Calculated properties

- V2STe3 [P-3m1]: rVV10 lowest Γ-point phonon frequency excluding acoustic modes (imaginary reported as negative) 13.28 1/cm
- SnSrTeO₆ [P312]: GGA-PBEsol elastic Debye temperature θ_D 392.5 K